DFT results

first transition state in the aqueous cleavage of the Al-O bond of [Al(OH)3-OSi(OH)3]⁻ (a cluster model of a silicate of Al) by HF with H3O⁺, 3 further explicit waters, etchant at 1 mol/L, its parts already together, a path on which the metal first binds the new group; at this point: Al-F forms | ωB97M-V/SMD//B3LYP-D4 | Wiberg bond index of the Al–O bond to the leaving group 0.59 | net atomic charge of the aluminum centre from intrinsic atomic orbitals 1.55 e | IAO partial charge of the leaving oxygen atom -1.07 e | Wiberg bond index of the forming Al–F bond 0.12
clean Si(111) 2×2 surface with Si adatoms, reaction BH3(g) → BH2* + H* (dissociative adsorption; BH2 goes to the Si rest atom and H to the Si adatom) at an adatom and the nearest rest atom (bare Si and bare Si), surface supercell of 1.54 nm² | r2SCAN+rVV10 (remark: not checked against measurements) | energy of adsorption before reaction, with negative values for bound states -1.61 eV | energy of the product relative to the separated reactants -1.71 eV
InGaZnO4 in the amorphous state, reaction Ga-O + H2 → Ga-H + H-O of one molecule with one Ga-O bond, arithmetic mean across 3 typical bonds | rev-vdW-DF2 on r2SCAN+rVV10 geometries (remark: barely checked against measurements; a learned potential made the glass; probably about 0.2 eV too low, to judge by coupled cluster on molecules; the search is unsure in glasses with a metal; reducing the cations instead may be far more favourable; at some sites the attacked bond doesn't fully break) | E(TS) − E(free molecule) − E(empty glass) 2.13 eV
a-C:H (36 at.% H, C96H54), reaction C=C + HF → C(F)-CH of one molecule with one C=C bond, at one 1.35 Å bond picked as typical, with the attacked C bonded to 3 C, and the double bond's other C to 1 H and 2 C at angles of 120° and 124° to the bond | r2SCAN+rVV10 (remark: barely checked against measurements; the glass is a bond-switching model; probably about 0.2 eV too low, to judge by coupled cluster on molecules) | E(TS) − E(free molecule) − E(empty glass) 1.69 eV | activation energy relative to the molecule's lowest-energy state next to the bond 2.11 eV
rhombohedral perovskite AlLaO3, Mg_Al, lowest-energy configuration for each charge state | DFT-HSE06 (remark: rough, as the host's stress is far from linear; the supercell may bias an open shell's anisotropy; not checked against measurements) | thermodynamic transition level ε(0/-1) relative to the valence band maximum at a hydrostatic volumetric strain of -1.5% 0.279 eV | thermodynamic transition level ε(0/-1) relative to the valence band maximum at a hydrostatic volumetric strain of +1.5% 0.298 eV | (0/-1) charge transition level above the VBM at +2% biaxial strain in the (001) plane 0.311 eV | thermodynamic transition level (0/-1) relative to the valence band maximum, uniaxial stress along [100] giving -1% strain, energetically preferred orientation 0.190 eV | thermodynamic transition level (0/-1) relative to the valence band maximum, uniaxial stress along [100] giving +1% strain, energetically preferred orientation 0.260 eV
hydroxylated α-cristobalite SiO2(101) (single silanols, 4.9 OH/nm²), band of the antisymmetric C-H stretch of CH3 bonded to N (the higher in wavenumber of 2 such; 2 modes per cell) at the reacting site after the step O-H* + SiMe2(NMe2)2 → O-SiMe2(NMe2)* + HNMe2, simulation cell of 1.6 nm² | r2SCAN+rVV10 (remark: such values missed their lab check in r2SCAN+rVV10; the product may have lower forms) | intensity-weighted average harmonic wavenumber 3111 cm⁻¹ | anharmonicity-corrected wavenumber (Morse model) 2985 cm⁻¹ | harmonic frequency of the deuterated isotopologue (D replacing H) 2305 cm⁻¹
H interstitial in 5:1:6 (In:Ga:Zn) amorphous In-Ga-Zn oxide, sample #1, 162 atoms | DFT-r2SCAN (remark: a learned potential made the glass; the activation energy is too high, to judge by measurements) | percolation threshold energy for long-range hopping above the most stable site, charge state +1 1.17 eV
an extra Ge atom in amorphous Si3N4, charge 0, mean over cells | DFT-r2SCAN (remark: a learned potential made the glass; the guest binds to a flaw of the glass in some cells) | Bader charge of germanium (Ge) at the beginning of the diffusion hop 0.63 e | N↑ − N↓ in the initial state of migration 0 Bohr magnetons | Ge nearest-neighbor distance before migration 1.93 Å | strain energy of the amorphous host at the initial state of the hop 3.87 eV